Computed values

zinc-blende SnGe by GFN1-xTB (tight binding) => volume 28.3 Å³/atom
Sn2GeSi (space group I-42d) by GFN1-xTB (tight binding) => volume 27.9 Å³/atom
Pb₅SSe₃Te (space group #107), -1.5% [001] uniaxial strain by LDA => volume 27.9 Å³/atom
ScPdZnSn (space group F-43m) by HSE12s+SOC => volume 17.9 Å³/atom
VInF3 (space group Pm-3m), -1% biaxial strain in the (111) plane by PBEsol+U => volume 14.4 Å³/atom
PbSnSSe (space group #10), (010)-plane biaxial strain: +1.6% by r2SCAN+rVV10+SOC => volume 26.9 Å³/atom
HfZr₃Pd₂ (space group #99), external pressure of 4 GPa by HSE => volume 19.3 Å³/atom
Mo₃SnS₇Te (space group #156), +0.5% [11̄00] uniaxial strain by HSE06+D3(BJ) => volume 18.5 Å³/atom